{"formula": "Zn3SSe2", "sg": "Cmc2_1", "case": "-1.5% (100) biaxial strain", "xc": "r2SCAN", "a-axis lattice constant [Å]": 11.96, "length of lattice vector b [Å]": 6.710, "lattice parameter c [Å]": 6.358, "density ρ [g/cm³]": 5.028, "mean nearest-neighbour (NN) spacing [Å]": 2.360, "min. S–1NN distance [Å]": 2.320}
{"formula": "Pb4Hg4S7Se", "sg": "Cm", "xc": "PBEsol", "calculated minimum direct energy gap [eV]": 1.008}
{"formula": "BaSrPb2O6", "sg": "Fm-3m", "case": "with the lattice vectors of BaSrTi2O6", "xc": "MACE-MPA-0 (machine-learned potential)", "polycrystalline longitudinal elastic wave velocity vl [km s⁻¹]": 6.825, "isotropic aggregate VS [km s⁻¹]": 3.307, "ΘD (elastic) [K]": 474.3}
{"formula": "CdHgSeTe", "sg": "Pmm2", "xc": "r2SCAN", "volume per atom [Å³ per atom]": 32}
{"formula": "Cu2InAlSe4", "sg": "P-3m1", "xc": "PBEsol", "calculated minimum direct energy gap [eV]": 0.738}
{"formula": "Ta", "sg": "Im-3m", "xc": "WC", "bulk modulus B [GPa]": 206, "experiment": "bulk modulus 200 GPa (bcc)"}
{"formula": "Pt", "xc": "PBE", "remark": "doubtful", "elastic constant C11 [GPa]": 302.3, "elastic constant C12 [GPa]": 217.9, "experiment": "C11 347 GPa (fcc), C12 250.7 GPa (fcc, 298 K)"}
{"formula": "TiNbN2", "sg": "P2/m", "xc": "PET-OMat-S (machine-learned potential)", "remark": "without LO-TO splitting", "top zone-centre optical mode [cm^-1]": 572}
{"formula": "ZrSnS3Se", "sg": "P3m1", "case": "-0.75% (0001) biaxial strain", "xc": "PET-MAD-S 1.6+D3(BJ) (machine-learned potential)", "volume per atom [Å³ per atom]": 24}
{"formula": "VO2(B)", "case": "-1% (100) biaxial strain", "xc": "HSE06", "magnetization M [μB per atom]": 0.3}
{"formula": "trigonal Ge2Sb2Te5", "xc": "rVV10", "lowest Γ-point phonon frequency excluding acoustic modes (imaginary reported as negative) [cm^-1]": -58.80}
{"formula": "Nb2CN", "sg": "Pmmn", "case": "ε_[001] = -2%, uniaxial", "xc": "PBEsol", "average DOS within approximately ±0.2 eV of the Fermi level [states/eV per atom]": 0.412, "strain energy per atom [meV/atom]": 5.313, "σ_uniaxial (tensile > 0) [GPa]": -8.107}
{"formula": "Pt3IrAl4", "sg": "R3", "xc": "PBEsol", "volume per atom [Å³ per atom]": 14}
{"formula": "InBi", "sg": "P4/nmm", "xc": "vdW-DF", "average DOS within approximately ±0.4 eV of the Fermi level [states/eV per atom]": 0.418}
{"formula": "ZrPtSi2", "sg": "Pmn21", "case": "+3% biaxial strain in the (001) plane", "xc": "PBEsol", "average DOS within approximately ±0.2 eV of the Fermi level [states/eV per atom]": 0.298, "strain energy per atom [meV/atom]": 24.26, "mean in-plane stress σ∥ (positive = tensile) [GPa]": 7.969}
{"formula": "TiNbO4", "sg": "Cmmm", "case": "under +1.12% shear between [010] and [001]", "xc": "PBE", "average DOS within approximately ±0.2 eV of the Fermi level [states/eV per atom]": 0.607, "strain energy per atom [meV/atom]": 0.423, "σ_shear [GPa]": 1.086}